When a layer of atomically adsorbed F on the Al-terminated Al3Ti(110) face (θ_F = 5.7 atoms/nm²) is calculated with rev-vdW-DF2 (remark: this method missed its lab check on pure metals), the mean adsorption energy per adsorbed F atom with respect to gaseous HF minus 0.5 H2, negative = exothermic is -1.60 eV.

When a layer of atomic F on the Al/Rh-terminated RhAl(110) surface (10.6 F atoms/nm²) is calculated with RPBE on rescaled rev-vdW-DF2 geometries (remark: the same calculation in rev-vdW-DF2 missed its lab check on pure metals; the layer reconstructs the surface, and other reconstructions may be lower; metastable, as a structure with another adatom moved lies lower), the mean adsorption energy per adsorbed F atom with respect to gaseous HF minus 0.5 H2, negative = exothermic is -0.62 eV.